DFT results

According to HSEsol, a neutral H interstitial in Ni3Cu2Al in P-3 (36-atom cell) has a density of states within about 0.4 eV of the Fermi level of 0.385 states/eV per atom.
According to DFT (PBEsol), Sc6BiO12 in R-3 has a lowest optical phonon at the zone centre (negative if imaginary) of 122.6 cm⁻¹.
According to r2SCAN+rVV10, the neutral manganese vacancy (site 2 of 4) in Nb3Mn8Ir in P3m1 (supercell of 36 atoms) (remark: doubtful) has a density of states within about 0.4 eV of the Fermi level of 0.931 states/eV per atom, a spin polarisation near the Fermi level of 13.87 %, a net spin moment of the cell of 27.36 μB and a largest spin moment on one atom of 2.795 μB.
According to DFT (PBEsol), a neutral Nd vacancy in NdH3O3 in P63/m (28-atom cell) has a density of states within about 0.4 eV of the Fermi level of 0.628 states/eV per atom, a spin polarisation near the Fermi level of 97.76 %, a net spin moment of the cell of 6 μB and a largest spin moment on one atom of 2.415 μB.
At the r2SCAN meta-GGA level, HfZr4C4 in I4/m shows a theoretical band gap of 0.00 eV.
At the MS-B86bl level, a neutral Ta-on-W antisite (next to 3 Mo, 4 Ta and 1 W) in Ta3W4Mo2 in P-3m1 (36-atom cell) shows a density of states within about 0.4 eV of the Fermi level of 0.542 states/eV per atom.
At the r2SCAN meta-GGA level, the neutral arsenic vacancy (site 4 of 4) in RbCdGeAs2 in P-1 (supercell of 40 atoms) shows a mean outward shift of the defect site's first shell of neighbours of -0.076 Å and a largest shift of a host atom of 0.214 Å.
According to rVV10, a sheet of AsP3 in Cm (2 layers) (remark: doubtful) has an ionization potential of 5.79 eV.
At the DFT (PBEsol) level, Al4SnSiTe2 in I-4 shows a volume of 28.1 Å³ per atom.
According to DFT-LDA, a neutral La-on-Zn antisite in La3ZnO in Imma (30-atom cell, from the pure elements) (remark: doubtful: it includes the strain energy of another functional's geometry) has a defect formation energy of 0.79 eV.
At the rVV10 level, a sheet of γ-PdCl2 in P21/c (4 layers) shows a mean electron mass of 0.69 electron masses.
At the SevenNet-l3i5 (machine-learned potential) level, BaSrZn6In in P3m1 shows an energy of formation of -0.22 eV per atom.
At the OFR2 level, Heusler GdCu2In (remark: doubtful: it includes the strain energy of another functional's geometry) shows an energy of formation of -0.31 eV per atom.
At the GW (G₀W₀@PBEsol) level, In3Ga3S2Te4 in Cm shows a theoretical smallest direct gap of 1.544 eV.
According to r2SCAN meta-GGA, Ba2TiMnSe6(10-10) in P-3m1 (6.0 Å thick) (remark: not the ground state) has a work function of 4.09 eV.
According to DFT-LDA, Rh2CoAl in Fm-3m has a density of states within about 0.2 eV of the Fermi level of 1.413 states/eV per atom, a mean Fermi velocity of 1.452 10⁵ m/s, a spin polarisation near the Fermi level of -84.18 % and a largest spin moment on one atom of 1.886 μB.
According to GLLB-SC, ZrTeS4 in C2/m (remark: doubtful) has a mean electron mass of 0.31 electron masses.
At the r2SCAN meta-GGA level, SrNiZnGe2 in F222 shows a bulk modulus of 79 GPa.
At the optB88-vdW level, Hf3IrAl3Si2 in P-62m (remark: doubtful: it includes the strain energy of another functional's geometry) shows an energy of formation of -0.68 eV per atom.
At the r2SCAN+D3(BJ) level, a freestanding sheet of AgGaP2Se6 in P-31c (number of layers: 1) shows a cleavage energy of 0.30 J/m².
According to HISS, a freestanding sheet of GeAsSe in C2/m (2-layer slab) has an electron affinity of 3.93 eV.
At the DFT (PBEsol) level, Ag2SnS2Te in Cmc21 (remark: doubtful: the gap is so narrow that the bands may be crossed or inverted) shows a theoretical band gap of 0.02 eV.
According to DFT (PBEsol), the (110) surface of NiVO4 in C2/c (9.0 Å film) (remark: doubtful) has an electron affinity of 7.29 eV.
According to optB88-vdW, S substituting for P in SrPdP in P63/mmc (1 in 8) (remark: doubtful) has a density of states within about 0.4 eV of the Fermi level of 0.509 states/eV per atom.